Simulation summary

Formula  Theory  Remark  Result
a-Sn0.13Ge0.48Te0.23Se0.16  r²SCAN+rVV10  a learned potential made the glass; its conductivities tend to be high  κ_min (Cahill-Pohl, 300 K) 0.38 W m-1 K-1; high-temperature minimum thermal conductivity (Cahill model) 0.39 W m-1 K-1; longitudinal sound velocity 3.03 km/s; transverse sound velocity 1.71 km/s
a-C-H-Si (31 at.% H and 31 at.% Si, balance C, 2.325 g/cc)  r²SCAN+rVV10  a learned potential made the glass  Born effective charge averaged over C atoms -1.97 e; Born effective charge averaged over H atoms -0.11 e; Born effective charge averaged over Si atoms 2.50 e
amorphous Si20Te80  r²SCAN with HSE06's shift  a learned potential made the glass  refractive index n at λ = 1550 nm 3.607
amorphous Al61P17B14Si8 oxide  r²SCAN+rVV10  a learned potential made the glass  κ_min (Cahill-Pohl, 300 K) 1.3 W m-1 K-1; high-temperature minimum thermal conductivity (Cahill model) 1.7 W m-1 K-1; longitudinal sound velocity 7.14 km/s; transverse sound velocity 4.05 km/s
a-Hf0.65Al0.35O1.825  r²SCAN+rVV10  a learned potential made the glass  isochoric specific heat capacity from harmonic phonons at 500 K 0.398 J/(g K); isochoric specific heat capacity from harmonic phonons at 600 K 0.413 J/(g K)
a-Al0.58Si0.42O1.71  r2SCAN  a learned potential made the glass  low-frequency dielectric constant 6.478
a-Sb0.4Se0.36S0.24  r²SCAN with HSE06's shift  a learned potential made the glass; this method failed a lab check: Tauc gap, between like materials  calculated Tauc gap energy ET 1.640 eV
a-Ti0.85Bi0.1W0.05O2  r²SCAN+rVV10  a learned potential made the glass  mass density ρm 4.83 g/cm^3
a-Si0.93Mg0.07O1.93  HSE06  a learned potential made the glass  calculated electronic gap counting tail states 6.028 eV
a-Si–C (78 at.% Si and 22 at.% C, 2.515 g/cc)  r²SCAN+rVV10  a learned potential made the glass  Young's modulus 153.735 GPa; avg. bond length 2.168 Å; energy of formation 0.230 eV/atom; pressure -2.556 GPa
a-Si–Te–S (30 at.% Si, 50 at.% Te and 20 at.% S)  r²SCAN+rVV10  a learned potential made the glass  isochoric specific heat capacity from harmonic phonons at 500 K 0.304 J/(g K); isochoric specific heat capacity from harmonic phonons at 600 K 0.308 J/(g K)
amorphous Mo0.52W0.25Ni0.14Co0.09 alloy  r2SCAN  a learned potential made the glass; some cells are partly ordered  isochoric specific heat capacity from harmonic phonons at 500 K 0.222 J/(g K); isochoric specific heat capacity from harmonic phonons at 600 K 0.223 J/(g K)